First-principles data

## CuAu-ordered Ga2AsSb (P-4m2), +4.5% uniaxial strain along [001]
DFT (LDA) results
strain energy E_s: 11.24 meV per atom
stress along the uniaxial loading direction (positive for tension): 3.370 GPa

## perovskite lanthanum lutetium oxide, +1.6% biaxial strain in the (010) plane, other dimensions held
MACE-MPA-0 (machine-learned potential) results
strain energy E_s: 8.011 meV per atom
average in-plane stress (tensile positive): 5.274 GPa

## Al5As4Sb (R3m), -0.8% uniaxial strain along [0001]
GFN1-xTB (tight binding) results
strain energy E_s: 0.416 meV per atom
stress along the uniaxial loading direction (positive for tension): -0.744 GPa

## GaInSSe (P-6m2, #187), +2% biaxial strain in the (0001) plane, other dimensions held
PBE+D3(BJ) results
strain energy E_s: 5.974 meV per atom
average in-plane stress (tensile positive): 1.938 GPa

## aluminum arsenide, +1.5% biaxial strain in the (001) plane, other dimensions held
PBE+D3(BJ) results
strain energy E_s: 5.084 meV per atom
average in-plane stress (tensile positive): 2.317 GPa

## ordered Hg₀.₃₇₅Zn₀.₆₂₅S (P3m1, #156), +1% biaxial strain in the (0001) plane
Stillinger-Weber (force field) results
strain energy E_s: 1.860 meV per atom
average in-plane stress (tensile positive): 1.375 GPa

## Al5B2P7 (Imm2), -1.5% biaxial strain in the (001) plane
PET-OMat-S+D3(BJ) (machine-learned potential) results
strain energy E_s: 4.261 meV per atom
average in-plane stress (tensile positive): -2.652 GPa

## Hg₃SSeTe (P3m1, #156), -0.8% biaxial strain in the (0001) plane
DFT (PBE) results
strain energy E_s: 0.938 meV per atom
average in-plane stress (tensile positive): -0.583 GPa

## Ti₂CN (R-3m, #166), -3% biaxial strain in the (0001) plane
CHGNet 0.3.0 (machine-learned potential) results
strain energy E_s: 20.84 meV per atom
average in-plane stress (tensile positive): -11.88 GPa

## Zn₂CdO₃ (Cm, #8), +2.25% uniaxial strain along [100], other dimensions held
DFT (PBE) results
strain energy E_s: 2.714 meV per atom
stress along the uniaxial loading direction (positive for tension): 3.523 GPa

## Nb₂Ta₂HfN₅ (I4mm, #107), +1.5% biaxial strain in the (001) plane
SevenNet-0 (machine-learned potential) results
strain energy E_s: 7.221 meV per atom
average in-plane stress (tensile positive): 6.495 GPa

## NaCl-type barium telluride, +2.4% uniaxial strain along [001]
DFT (PBEsol) results
strain energy E_s: 5.010 meV per atom
stress along the uniaxial loading direction (positive for tension): 1.571 GPa

## α-LiFeO2-type lithium indium oxide, -1.2% biaxial strain in the (001) plane
PET-OMAD-S (machine-learned potential) results
strain energy E_s: 2.371 meV per atom
average in-plane stress (tensile positive): -2.875 GPa

## copper, +1% biaxial strain in the (001) plane
GFN1-xTB (tight binding) results
strain energy E_s: 0.494 meV per atom
average in-plane stress (tensile positive): 0.564 GPa

## Zn2SSe (P3m1), +2% biaxial strain in the (0001) plane
Stillinger-Weber (force field) results
strain energy E_s: 7.033 meV per atom
average in-plane stress (tensile positive): 2.591 GPa

## Bi₅SbSeTe₈, atomically thin sheet, +1.5% uniaxial strain along a shortest lattice vector, other dimensions held
MACE-MPA-0 (machine-learned potential) results
strain energy E_s: 1.148 meV per atom
2D uniaxial stress σ (positive in tension): 0.733 N/m

## ordered Hf₀.₅Zr₀.₅ (P-6m2, #187), +1% biaxial strain in the (0001) plane
PET-MAD-S 1.6 (machine-learned potential) results
strain energy E_s: 2.892 meV per atom
average in-plane stress (tensile positive): 1.963 GPa

## calcium hydride bromide (P4/nmm, #129), +2% biaxial strain in the (001) plane, other dimensions held
revPBE+D3(BJ) results
remark: doubtful: it relaxed to a cell whose proportions differ from the given one's by over 8%
strain energy E_s: 4.723 meV per atom
average in-plane stress (tensile positive): 1.970 GPa

## ordered GaP₀.₆As₀.₄ (R3m, #160), -0.75% biaxial strain in the (0001) plane
GFN1-xTB (tight binding) results
strain energy E_s: 1.144 meV per atom
average in-plane stress (tensile positive): -1.079 GPa

## ordered Zr₀.₂Ti₀.₈N (R-3m, #166), -0.8% biaxial strain in the (0001) plane
MACE-MPA-0 (machine-learned potential) results
strain energy E_s: 1.833 meV per atom
average in-plane stress (tensile positive): -3.661 GPa

## W₂TaO₈ (Amm2, #38), +0.8% uniaxial strain along [010]
PET-OMat-S (machine-learned potential) results
strain energy E_s: 0.877 meV per atom
stress along the uniaxial loading direction (positive for tension): 2.801 GPa

## barium indium niobate (P4/mmm, #123), +2% biaxial strain in the (001) plane
SevenNet-l3i5 (machine-learned potential) results
strain energy E_s: 10.03 meV per atom
average in-plane stress (tensile positive): 5.181 GPa

## ordered SnS₀.₅Se₁.₅ (P-3m1, #164), +1.5% biaxial strain in the (0001) plane
PBE+D3(BJ) results
strain energy E_s: 3.930 meV per atom
average in-plane stress (tensile positive): 1.666 GPa

## Ni₇Co₂Fe₂Mn (Amm2, #38), -3.6% biaxial strain in the (001) plane, other dimensions held
MEAM (force field) results
strain energy E_s: 45.12 meV per atom
average in-plane stress (tensile positive): -19.55 GPa

## MoV₂TaCN₃ (P3m1, #156), +2.4% biaxial strain in the (0001) plane
DFT (PBEsol) results
remark: doubtful: it includes the strain energy of another functional's geometry
strain energy E_s: 38.12 meV per atom

## Bi3SbSe3Te3 (R3m), +4.5% shear strain between [11-20] and [1-100]
r²SCAN+D4 results
strain energy E_s: 5.614 meV per atom
shear stress τ: 1.263 GPa

## NiCoMn₂P₂ (P2₁/m, #11), +4.5% shear strain between [001] and [010]
SevenNet-0 (machine-learned potential) results
strain energy E_s: 4.506 meV per atom
shear stress τ: 2.851 GPa

## Zr2As3PS12 (Pm), +0.75% shear strain between [001] and [010]
r²SCAN+D3(BJ) results
strain energy E_s: 0.044 meV per atom
shear stress τ: 0.071 GPa

## Sn₂LaKO₆ (P4/mmm, #123), +3% uniaxial strain along [001]
SevenNet-l3i5+D3(BJ) (machine-learned potential) results
strain energy E_s: 8.545 meV per atom
stress along the uniaxial loading direction (positive for tension): 6.440 GPa

## VTaO₅ (P2₁/m, #11), +2.4% biaxial strain in the (001) plane
DFT (PBEsol) results
remark: doubtful
strain energy E_s: 8.976 meV per atom

## Co9S8 (Fm-3m), -3% uniaxial strain along [001], other dimensions held
PET-OMat-S (machine-learned potential) results
strain energy E_s: 8.303 meV per atom
stress along the uniaxial loading direction (positive for tension): -6.861 GPa

## MnAgO₂ (Cmcm, #63), +3% biaxial strain in the (001) plane, other dimensions held
MACE-MPA-0 (machine-learned potential) results
strain energy E_s: 14.81 meV per atom
average in-plane stress (tensile positive): 5.506 GPa